Simulation summary

r2SCAN predicts that orthorhombic ZrAg2 (#63) has a stiffness coefficient c44 of 12.5 GPa, a stiffness coefficient c55 of 47.9 GPa and a stiffness coefficient c66 of 51.2 GPa.

r²SCAN shifted to the HSE06 gap predicts that trigonal KPaTeO6 (#163) has a refractive index in the long-wavelength limit of 1.79, an ion-clamped dielectric constant of 3.20, a 589 nm refractive index of 1.82, a zero-frequency electronic birefringence Δn(0) of 0.152, an optical birefringence at 589 nm of 0.166 and an Abbe number Vd of 34.

r2SCAN predicts that LaMn4B4 (P2/c) has a mean Bader charge on lanthanum atoms of 1.52 e, a mean Bader charge on manganese atoms of 0.52 e and a mean Bader charge on boron atoms of -0.90 e.

r2SCAN gives tetragonal V4Cr3Fe (#123) a V magnetic moment of -1.22 μB and a Fe magnetic moment of 1.97 μB.

r2SCAN gives monoclinic RbInCr2O8 (#12) a CBM effective mass of 3.30 mₑ.

r2SCAN predicts that cubic ZnF3 (#221) has an imaginary part of the interband dielectric function at 0.5 eV of 25, an imaginary part of the interband dielectric function at 0.75 eV of 14, an imaginary part of the interband dielectric function at 1 eV of 4.5, an imaginary part of the interband dielectric function at 1.25 eV of 3.3, an imaginary part of the interband dielectric function at 1.5 eV of 3.8 and an imaginary part of the interband dielectric function at 2 eV of 1.9.

r2SCAN predicts that monoclinic RbNbNiS3 (#11) has a density of states at the Fermi level of 0.079 per eV per atom.

r2SCAN gives cubic TaMnFe4 (#216) a zz component of the Ta electric-field-gradient tensor in its principal axis system of 0.00 ×10²¹ V/m², a zz component of the Mn electric-field-gradient tensor in its principal axis system of 0.00 ×10²¹ V/m², a zz component of the Fe electric-field-gradient tensor in its principal axis system of -5.99 ×10²¹ V/m² and an asymmetry parameter η of the Fe EFG tensor of 0.00.